First-principles data

Crystal; Symmetry; Functional; Remark; Result
monoclinic CsVOBr2Cl2; C2, #5; mBEEF; doubtful; hole mass (harmonic mean over directions) 3.453 m_e
trigonal Y2Se2Te; P-3m1, #164; LDA; -; hole mass (harmonic mean over directions) 0.264 m_e
monoclinic Rb2InScS4; P2/m, #10; r2SCAN; doubtful; hole mass (harmonic mean over directions) 0.829 m_e
rhombohedral CaSrBiAsO6; R3, #146; r2SCAN; -; hole mass (harmonic mean over directions) 1.376 m_e
CsRbSiH6; F-43m; rSCAN; -; hole mass (harmonic mean over directions) 1.831 m_e
cubic CsRbCdZnF6; F-43m, #216; MS2; doubtful; hole mass (harmonic mean over directions) 1.062 m_e
orthorhombic K2Au2Se3S; Amm2, #38; PBEsol; -; "hole mass (harmonic mean over directions) 1.625 m_e; shear modulus (Hill average) 11.51 GPa; Young's modulus (Hill average) 29.83 GPa; highest zone-centre vibration of the computed cell 308.1 cm⁻¹; energy of mixing from KAuSe2 and KAuS2 in the P4/mbm structure 3.346 meV/atom; Poisson's ratio (Hill average) 0.296"
triclinic Li2MgGeSe3S; P1, #1; r2SCAN; doubtful; hole mass (harmonic mean over directions) 0.672 m_e
monoclinic SrSnS2; Cm, #8; TASK; -; hole mass (harmonic mean over directions) 0.194 m_e
monoclinic BeMn3Se4; Cm, #8; HSEsol; doubtful; hole mass (harmonic mean over directions) 0.951 m_e
Li3VTe4; P-43m; r2SCAN; -; hole mass (harmonic mean over directions) 1.122 m_e
monoclinic NaLuAs2O7; C2, #5; PBEsol; doubtful; hole mass (harmonic mean over directions) 4.036 m_e